Simulation summary

Calculations on a shorted capacitor of tetragonal (P4mm) BaTiO3 (001) on SrO-ended SrRuO3(001) and under Ag(001) (17 cation layers ending in TiO2, cubic perovskite SrRuO3 and fcc Ag coherently strained to the film, ideal abrupt interfaces, single-domain, P ↓) with spin-polarized r2SCAN+rVV10 on geometries relaxed without spin (remark: the same calculation in HSE06 missed its lab check; sensitive to spin; carriers spilled into the film in r2SCAN+rVV10, so barriers and fields reflect a pinned band edge, not the interface) yield an electron SBH at the interface on the tail side of the polarization vector of -0.03 eV, a Φ_n (P pointing toward the interface) of 0.03 eV, a hole Schottky barrier height with polarization pointing away from the interface of 2.26 eV and a hole barrier height for polarization directed toward the interface of 2.20 eV.

Calculations on a shorted MIM capacitor with a wurtzite Al0.86B0.14N(0001) dielectric and Ta(111) electrodes (8 ML (cation planes), zigzag-chain ordering of the minority cation, bcc Ta coherently strained to the film, one domain) with RPBE on r2SCAN+rVV10 geometries (remark: the same calculation in HSE06 missed its lab check; an electrode reconstructed; an interface reacted) yield an electron SBH at the interface on the tail side of the polarization vector of 1.96 eV, a Φ_n (P pointing toward the interface) of 1.62 eV, a hole Schottky barrier height with polarization pointing away from the interface of 2.55 eV and a hole barrier height for polarization directed toward the interface of 2.88 eV.

With PBEsol with a finer k-mesh on r2SCAN+rVV10 geometries, we obtain for a shorted capacitor of polar (Pca21) HfO2 (001) between W(110) electrodes (8 cation planes thick, bcc W strained to fit the film, abrupt single-domain model, polarization counted from cubic fluorite, with 1/2 O removed for each outermost cation at its top interface, polarized toward the top interface) (remark: the same calculation in HSE06 missed its lab check) an electron SBH at the interface on the tail side of the polarization vector of 1.48 eV, a Φ_n (P pointing toward the interface) of 1.27 eV, a hole Schottky barrier height with polarization pointing away from the interface of 2.89 eV and a hole barrier height for polarization directed toward the interface of 3.10 eV.

With PBEsol on r2SCAN+rVV10 geometries, we obtain for a shorted metal-ferroelectric-metal structure of Pca2_1 Hf0.5Zr0.5O2(001) with Ni(111) as top and bottom electrodes (t_FE = 8 cation layers, ordered alloy, Ni (FCC) strained to match the FE, single domain, abrupt metal/FE interfaces, P = 0 for cubic fluorite) (remark: the same calculation in HSE06 missed its lab check) an electron SBH at the interface on the tail side of the polarization vector of 1.60 eV, a Φ_n (P pointing toward the interface) of 2.27 eV, a hole Schottky barrier height with polarization pointing away from the interface of 2.45 eV and a hole barrier height for polarization directed toward the interface of 1.78 eV.

Calculations on a shorted thin-film capacitor of wurtzite-structured Zn0.67Mg0.33O(0001) with N-terminated HfN(111) as top and bottom electrodes (ferroelectric: 8 cation layers, single domain, ordering: zigzag minority-cation chains, electrodes: rock-salt HfN strained to the ferroelectric, interfaces: abrupt) with RPBE on r2SCAN+rVV10 geometries (remark: the same calculation in HSE06 missed its lab check; an electrode reconstructed; a band edge is near the Fermi level in r2SCAN+rVV10, so carriers may spill into the film) yield an electron SBH at the interface on the tail side of the polarization vector of 0.61 eV, a Φ_n (P pointing toward the interface) of 0.00 eV, a hole Schottky barrier height with polarization pointing away from the interface of 1.24 eV and a hole barrier height for polarization directed toward the interface of 1.85 eV.

With PBEsol on r2SCAN+rVV10 geometries, we obtain for a ferroelectric Pca2_1 Hf0.5Zr0.5O2(001) film sandwiched between Zr-terminated ZrB2(0001) electrodes under short-circuit conditions (8 cation layers thick, ordered alloy, AlB2-type ZrB2 strained to match the film, abrupt interfaces, single domain, polarization relative to cubic fluorite) (remark: the same calculation in HSE06 missed its lab check; the film became distorted at an interface) an electron SBH at the interface on the tail side of the polarization vector of 0.88 eV and a Φ_n (P pointing toward the interface) of 0.24 eV.

Calculations on a shorted capacitor of tetragonal (P4mm) PbTiO3 (001) on SrO-ended SrRuO3(001) and under Au(001) (17 cation planes with TiO2 terminal layers, cubic perovskite SrRuO3 plus fcc Au taking the film's in-plane lattice constant, abrupt single-domain, final polarization downward from spontaneous switching of the opposite starting polarity) with r2SCAN+rVV10 (remark: the same calculation in HSE06 missed its lab check; the top electrode is strained by up to 5.7%; sensitive to the k-mesh; carriers spilled into the film in r2SCAN+rVV10, so barriers and fields reflect a pinned band edge, not the interface) yield an electron SBH at the interface on the tail side of the polarization vector of 0.94 eV, a Φ_n (P pointing toward the interface) of -0.29 eV, a hole Schottky barrier height with polarization pointing away from the interface of 1.02 eV and a hole barrier height for polarization directed toward the interface of 2.26 eV.

Calculations on a capacitor stack at 0 V (film: wurtzite Al0.67Sc0.33N (0001), both electrodes: Co (0001)) (8-cation-layer film, minority cations ordered in zigzag chains, hcp-Co electrodes strained to the film lattice, monodomain model with sharp interfaces) with HSE06 band edges on the r2SCAN+rVV10 line-up (remark: this method missed its lab check; an electrode reconstructed) yield an electron SBH at the interface on the tail side of the polarization vector of 1.78 eV, a Φ_n (P pointing toward the interface) of 1.90 eV, a hole Schottky barrier height with polarization pointing away from the interface of 2.44 eV and a hole barrier height for polarization directed toward the interface of 2.32 eV.